Computed values

Crystal; Space group; experimental value; Theory; Theoretical band-gap energy [eV]
Al₂Sr₃Sb₄; C2/c, No. 15; -; r2SCAN+rVV10; 0.90
Rh₂PdRb₂S₄; Fmmm, No. 69; -; DFT-HSE06; 1.21
Mo₃ZrRb₂O₁₂; C2/c, No. 15; -; DFT-HSE06; 5.07
beta-gallium(III) selenide; -; band gap = 1.96 eV (β, 300 K, indirect, electroabsorption); DFT-HSE06; 2.11
SnN₂F₂; Cm, No. 8; -; DFT-HSE06; 4.09
Cu₂KH₃; Cmcm, No. 63; -; DFT-HSE06; 2.66
C₁₅H₁₀BrClO₃S; P-1, No. 2; -; DFT-HSE06; 4.00
Nb₃Se₂S₄; P3m1, No. 156; -; DFT-HSE06; 0.00
MnTl₂CsCl₅; I4/mcm, No. 140; -; DFT-HSE06; 4.32
Cs₅P₂I; I4/mcm, No. 140; -; DFT-HSE06; 0.78
Co₂Na₉O₇; Pca2₁, No. 29; -; DFT-HSE06; 2.92
antimonselite (antimony selenide); -; band gap = 1.2 eV (orthorhombic); GW (G0W0 from r2SCAN); 1.47
CaPdTeO6; P-31c; -; DFT-HSE06; 3.60
RhNaCsCl₆; P312, No. 149; -; DFT-HSE06; 1.36
C₇H₇N₃O₂; Pc, No. 7; -; DFT-HSE06; 2.14
Zr2CoPt; Pmc21; -; DFT-r2SCAN; 0.00